Simulation summary

[DFT-PBEsol] Cd₂ZnO₃ (Imm2): E_form = -1.15 eV atom⁻¹
[DFT-HSE06] La₂NiPtO₆ (C2/m), neutral interstitial H (Hᵢ), 30 atoms per supercell, pure elements as reference (remark: not the ground state): formation energy = 1.12 eV
[DFT-PBEsol] Mg₂In₉Sn (P4/mmm), Ca replacing Mg (Ca(Mg)), 1-in-4 replacement: lattice parameter a = 4.661 Å, lattice parameter c = 13.71 Å, average distance from the dopant site to its 12 nearest neighbors = 3.293 Å, volume change per atom = 0.941 %
[DFT-r2SCAN] BaRu2O6 (P-31m), Cl substituting for O, 16.7% Cl (remark: doubtful: the average over energy may be far from the value at the Fermi level itself, and can even change the other way): DOS within ~0.4 eV of EF = 0.537 states/eV per atom
[PET-OMat-S (machine-learned potential)] Au₃Ag (P6̄m2), (112̄0)-oriented surface, 8.6 Å slab: surface formation energy = 0.82 J m-2
[DFT-r2SCAN] Cd3Hg2S3Se2 (C2), (100) surface, 14.1 Å film: ionisation energy = 6.07 eV
[DFT-HSE06] In₃NPAs (Cm), neutral native As interstitial (Asᵢ), 36-atom supercell (remark: doubtful): net spin magnetization integrated over the cell = 0.500 μB, highest spin magnetic moment among all atomic sites = 0.075 μB
[DFT-HSE06] NbV₂ (P6₃/mmc) (remark: doubtful: it includes the strain energy of another functional's geometry): E_form = -0.10 eV atom⁻¹